titanium-doped tetragonal-phase Hf0.5Zr0.5O2 (P42/nmc), doping level 12.5% of cation sites, fully relaxed, single Hf14Zr14Ti4O64 SQS / r²SCAN+rVV10 (remark: the tetragonal cell is distorted, and is tetragonal only on average) / effective coordination number of O: 3.0 / average first-shell bond length of O: 2.095 Å
bare monoclinic WO3(001), ordered monolayer of the amine C10H6F17N (R-NH2 → RNH2*, R = 1H,1H,2H,2H-perfluorodecyl) / BEEF-vdW on rev-vdW-DF2 geometries (remark: this kind of calculation missed its lab check) / surface density that minimises the energy per molecule, of the two values 1.84 and 3.69: 3.69 molecules/nm²
amorphous oxide with a metal composition of In:Ga:Zn = 3:1:2, In atom (neighbours O at 2.12, 2.12, 2.12, 2.22, 2.22 and 2.33 Å; nearest metal Ga at 3.03 Å; 4.39 Å from the defect) at an O vacancy (charge +1; the missing O was bonded to 2 In, 1 Ga and 1 Zn; nearest metals Ga at 1.8 Å, In at 2.2 Å, In at 2.6 Å, Zn at 2.7 Å and Ga at 3.7 Å) / DFT (r2SCAN) (remark: not checked against measurements; a learned potential made the glass; it may ionize in a larger cell; this method's Ga and In couplings were 30 to 70% too small in two measured radicals; the isotropic part lacks core polarization; this form is never the stable one in HSE06) / ¹¹⁵In hyperfine tensor average (Axx + Ayy + Azz)/3: 144 MHz / ¹¹⁵In A-tensor principal value (smallest by absolute value): 143 MHz / principal ¹¹⁵In hyperfine coupling constant of intermediate magnitude: 143 MHz / largest-magnitude principal value of the ¹¹⁵In hyperfine tensor: 147 MHz
aqueous Ge–Si oxidation reaction between H2O2 and the Ge(SiH3)(OH)2–SiH3 molecular cluster model of SiGe, 3 further explicit waters, etchant at 1 mol/L, a second alternative to the lowest path found, multistep oxidation / ωB97M-V/C-PCM//B3LYP-D4 (remark: this method missed its lab check; ωB97M-V's barriers for Ge and SiGe are far above those from measured etch rates) / ΔG‡(25 °C, largest rise from reactants or any earlier minimum): 90.3 kJ/mol
reaction MoO2(CH3)Cl* + H* → MoO2Cl* + CH4* on the Mo(111) surface / rev-vdW-DF2 (remark: this method puts whole depositions too far uphill) / reaction energy with each species adsorbed separately: 0.03 eV
CH2N* dissociation to HCN* + H* over the Ru/Si-terminated CsCl-type RuSi(110) slab / harmonic transition-state theory on optB88-vdW//rev-vdW-DF2 (remark: the same calculation in rev-vdW-DF2 missed its lab check on barriers) / log10(kf/s⁻¹) at 200 °C: -1.5 / log10(kf/s⁻¹) at 300 °C: 1.1 / log10(kf/s⁻¹) at 400 °C: 2.9 / lg(k_rev/s⁻¹) at 300 °C, site-normalised, unit coverages: 6.9
neutral N atom interacting with a neutral S atom in vacuum, S → N (at rest), vs. E_lab, classical scattering on the repulsive part of V(r), lowest state found / scalar-relativistic r²SCAN (remark: not checked against measurements) / −(1/N)(dE/dx)_n at E = 329 eV: 279 eV Å² / −(1/N)(dE/dx)_n at E = 987 eV: 457 eV Å² / −(1/N)(dE/dx)_n at E = 3289 eV: 621 eV Å² / −(1/N)(dE/dx)_n at E = 9867 eV: 726 eV Å²
gas-phase dissociation InF3(SMe2) → InF2(SMe2) + F / PBE0-D3(BJ)//ωB97X-D3(BJ) (remark: not checked against measurements) / bond cleavage energy at 0 K: 4.55 eV
gas-phase dissociation InCl2(NMe2)⁺ → InCl(NMe2) + Cl⁺ / ωB97M-V//ωB97X-D3(BJ) (remark: not checked against measurements) / E_diss at 0 K: 8.72 eV
cubic TiN (titanium mononitride) (space group Fm-3m), platinum impurity atoms dissolved, chemical-potential range limited by precipitation of the pure elements or by vacancies forming spontaneously, without other compounds as competing phases / DFT (r2SCAN) (remark: not checked against measurements) / activation energy for interstitial diffusion at equilibrium under Ti-rich conditions, referenced to the most stable site: 7.56 eV / activation energy for interstitial diffusion at equilibrium under N-rich conditions, referenced to the most stable site: 7.23 eV
HfO2 on the In-terminated InAs(001) surface, O atom (bonded to 3 Hf at 2.13 to 2.40 Å and 1 In at 2.19 Å; 1.6 Å into the amorphous HfO2 from the interface) in a stack / hybrid DFT (HSE06) (remark: one small model of the interface) / oxygen partial atomic charge (IAO scheme, ground state): -0.81 e
S substituting for Si at the coincidence interface of tetragonal MoSi2(110) with Si-terminated 3C-SiC(111), on the highest-compression Si site, 1 solute per 0.71 nm², 4:9 surface-cell ratio, 0.1° in-plane rotation, SiC under -2% and -2.3% strain / DFT (r2SCAN) (remark: not checked against measurements; an idealized interface, with no sites tried inside the SiC) / energy of the segregated solute minus that of the solute on a substitutional site in bulk MoSi2: -1.05 eV
polar orthorhombic Hf0.5Zr0.5O2 (space group 29) with cation-site Ba at 3.12% and compensating O vacancies on 1.56% of the O sublattice, biaxially strained (-3%) (111) film, one Zr16Hf15BaO63 special quasi-random supercell, monodomain state, direction 1 the long axis and direction 3 the polar axis, with P measured from fluorite / DFT (r2SCAN) (remark: not checked against measurements) / second-order elastic constant C11: 415 GPa / second-order elastic constant C22: 378 GPa / second-order elastic constant C33: 367 GPa / second-order elastic constant C23: 124 GPa / second-order elastic constant C13: 132 GPa / second-order elastic constant C12: 167 GPa
gaseous Ca(OH)2, name: dihydroxocalcium / binary-encounter-Bethe (BEB) theory on Hartree-Fock orbitals with an ωB97M-V threshold (remark: not checked against measurements) / 70 eV total electron ionisation (EI) cross-section: 7.27 Å² / 100 eV total electron ionisation (EI) cross-section: 7.15 Å² / 200 eV total electron ionisation (EI) cross-section: 5.82 Å² / 500 eV total electron ionisation (EI) cross-section: 3.50 Å² / 1000 eV total electron ionisation (EI) cross-section: 2.14 Å²
tetragonal LuB4 (lutetium tetraboride) (space group P4/mbm), cell and coordinates from the r²SCAN meta-GGA / LAK / G/A (ballistic) across (001): 0.362 ×10¹⁵ S/m² / G/A (ballistic) across (100): 0.215 ×10¹⁵ S/m² / G/A (ballistic) across (110): 0.209 ×10¹⁵ S/m² / G/A (ballistic) across (101): 0.326 ×10¹⁵ S/m² / G/A (ballistic) across (111): 0.302 ×10¹⁵ S/m²
gas-phase dissociative ionization e⁻ + Ta(NEt)I3 → Ta(NEt)I2⁺ + I + 2 e⁻ / ωB97M-V//ωB97X-D3(BJ) (remark: not checked against measurements) / thermodynamic threshold energy at 0 K: 10.87 eV
cubic zinc-blende AlN with 50% of the cations substituted by Er, fully relaxed, single Al24Er24N48 SQS / DFT (LDA) (remark: not checked against measurements) / energy difference from the wurtzite phase, E − E_wurtzite: 149.3 meV per formula unit
one Fe atom on a substrate-free 1T-PtS2 single layer with an isolated S vacancy in the upper atomic plane of S, at its adsorption site for approach from above, sheet supercell of 47 atoms / r²SCAN+rVV10 / E_HOMO vs. vacuum level on the side with the atom: -5.41 eV / absolute LUMO level on the vacuum scale, atom side: -4.79 eV
H-covered diamond(111), reaction H(g) + H* → H2(g) (abstraction by a radical) at a surface C atom, 0.88 nm² cell / HSE06-D3(BJ)//r²SCAN+rVV10 with a CCSD(T) cluster correction (remark: not checked against measurements) / adsorption energy prior to reaction, negative for binding: 0.06 eV / reaction energy ΔE, separated reactants → separated products: -0.07 eV / ΔE_rxn from the separated reactants to the adsorbed products, prior to desorption: -0.13 eV / desorption energy of the gaseous product: 0.06 eV
amorphous HfO2 on amorphous In3GaZn2O8, O atom (bonded to 1 Ga at 1.85 Å and 2 Hf at 2.00 to 2.15 Å; 0.4 Å into the amorphous HfO2 from the interface) in a stack / HSE06 ΔSCF (remark: atoms' shifts narrowly missed their lab check; one small model of the interface; includes this model's interface dipole) / O 1s XPS peak shift towards higher binding energy from the average position inside the amorphous In3GaZn2O8: 0.52 eV
reaction cyclo[C(CH2CH3)CH2CH2CH2CH2]* → cyclo[C(CH2CH3)CH2CH2CH2CH]* + H* on Ni/Si-terminated NiSi(010) (axes b < a < c) / r²SCAN+rVV10//rev-vdW-DF2 (remark: not checked against measurements) / reaction energy with each species adsorbed separately: -0.81 eV
a-SiO2 with 4.1 Si-CH3 groups/nm², etch step (*O)2Si(CH3)2 + H2O(g) → (*O)Si(CH3)2(OH) + *OH (H2O breaking the Si-O back bond), attack on the 1.64 Å bond of the Si with pre-reaction bonds to O (1.64, 1.65 Å) and C (1.84, 1.85 Å), in a cell of 1.45 nm² / HSE06-D3(BJ)//r²SCAN+rVV10 (remark: one patch of a glass that a learned potential made; one site of one small amorphous model) / calculated HOMO–LUMO gap of the thin slab before the step, including surface states: 6.96 eV / vacuum-referenced highest occupied eigenvalue of the slab prior to the step: -7.94 eV / position of the slab's lowest empty level prior to reaction, with the vacuum level set to zero: -0.98 eV / calculated gap between the highest occupied and lowest unoccupied levels of the thin slab at the TS, including surface states: 6.21 eV
freestanding (001)-oriented HfO2 thin film 6 cation layers thick, cut from the ferroelectric orthorhombic Pca2_1 phase, polar axis ∥ c, 1×2 cell (52 Å²), per cell: 2 OH⁻ added on the (+) face, as many H⁺ on the (−) face, 1 mid-film Hf replaced by Ca, 1 O vacancy / r²SCAN+rVV10 (remark: not checked against measurements; sensitive to the arrangement of H; the k-mesh can miss a band edge) / ionization potential E_vac − E_VBM at the positively polarized surface: 6.67 eV / IP (P⁻ surface): 7.03 eV / electron affinity χ of the positively poled surface: 2.35 eV / EA (negative polar face): 2.72 eV / calculated energy band gap (counting any surface states): 4.31 eV
a-SiO2/a-InGaZnO4 stack (model 2), Zn atom (bonded to 5 O at 1.91 to 2.20 Å; 1.2 Å into the amorphous InGaZnO4 from the interface) in a stack / PBEsol ΔSCF on HSE06 geometries (remark: atoms' shifts narrowly missed their lab check; one small model of the interface) / Zn 2p XPS peak shift towards higher binding energy from the average position inside the amorphous InGaZnO4: -0.19 eV / initial-state ΔBE(Zn 2p) vs. mean line in the a-InGaZnO4 interior: -0.32 eV / total minus initial-state Zn 2p core-level shift (both relative to the mean line inside the amorphous InGaZnO4): 0.13 eV